{"compound": "MgIrO4", "space_group": "#65", "system": "neutral oxygen vacancy", "method": "r2SCAN meta-GGA", "total magnetic moment difference (cell with one vacancy minus perfect cell) [μ_B]": 2}
{"compound": "Ba4Ti3O10", "space_group": "#64", "method": "r2SCAN+rVV10", "formation energy per atom [eV/atom]": -3.41}
{"compound": "Hf7Cu10", "space_group": "#64", "method": "r2SCAN meta-GGA", "G [GPa]": 60, "E-modulus [GPa]": 158}
{"compound": "Nb3B2(100)", "space_group": "#127", "method": "DFT (PBEsol)", "work function φ [eV]": 3.94, "lab value": "Nb3B2 (P4/mbm): work function = 3.35 eV (extrapolated to 0 K from linear high-temperature dependence)"}
{"compound": "Hf3Ta2Ge3", "space_group": "#193", "method": "DFT (PBEsol)", "total magnetic moment per atom [Bohr magnetons per atom]": 0.00}
{"compound": "Ag2Cd(CO3)2", "space_group": "#148", "method": "HSE06 hybrid DFT", "computed band gap [eV]": 3.03}
{"compound": "ordered Mg0.5Cd0.5GeAs2", "space_group": "#82", "method": "r2SCAN+rVV10", "mass per unit volume [g/cm³]": 4.90, "E_compound − E_competing phases [meV/atom]": 6, "E_coh [eV/atom]": 3.18}
{"compound": "Y6GaSe5", "space_group": "#12", "method": "r2SCANh", "average volume per atom [Å3/atom]": 24.4}
{"compound": "cubic perovskite PTO", "method": "HSE06 hybrid DFT", "computed Eg (direct) [eV]": 2.74}
{"compound": "Ho3SbO7", "space_group": "#63", "method": "r2SCAN meta-GGA", "hole polaron level above the VBM [eV]": 1.84, "self-trapping energy EST of a hole [eV]": 0.62}
{"compound": "Cs2MnS2", "space_group": "#72", "method": "r2SCAN meta-GGA", "formation energy per atom [eV/atom]": -1.35}
{"compound": "RhIn3", "space_group": "#136", "method": "r2SCAN+rVV10", "formation energy per atom [eV/atom]": -0.39}